Computed values

RPBE//r2SCAN+rVV10 run on a-SiO₂ (4.1 OH/nm²), reaction O-H* + O-La(C5H5)2* → (O)2La(C5H5)* + CpH (later ligand exchange; following O-H* + LaCp3 → O-La(C5H5)2* + CpH; the grafted La is bonded to one O and two OH of the surface), computational cell spanning 1.45 nm^2 (remark: r2SCAN+rVV10 missed its lab check on barriers; a higher saddle may lie on the way; one patch of a glass that a learned potential made) finished: activation barrier = 0.73 eV, reverse barrier (from the adsorbed products) = 0.94 eV, overall barrier (largest rise from any state to a later one, desorption included) = 0.73 eV
HSE06-D3(BJ)//r2SCAN+rVV10 run on bare Ge(111), with adatoms and rest atoms (2×2), etch step SF4(g) → F (on 1 Ge) + SF3 (on 1 Ge) (SF4 breaking its S-F bond), lateral cell size: 1.66 nm² (remark: not checked against measurements) finished: activation barrier (from the adsorbed state) = 0.15 eV, transition-state energy (relative to the separated reactants) = -0.21 eV, reverse barrier = 2.00 eV, overall barrier (largest rise from any state to a later one) = 0.15 eV
HSE06-D3(BJ)//r2SCAN+rVV10 run on β-Si3N4(0001) with 6.0 NH2 and 6.0 NH per nm², reaction N-H* + Zr(MeCp)2Me(OMe) → N-Zr(MeCp)2(OMe)* + CH4 (first ligand exchange), 1.50 nm² cell (remark: r2SCAN+rVV10 missed its lab check on barriers) finished: activation barrier (from the adsorbed state) = 1.59 eV, transition-state energy (relative to the separated reactants) = 0.74 eV, reverse barrier (from the adsorbed products) = 2.17 eV, overall barrier (largest rise from any state to a later one, desorption included) = 1.59 eV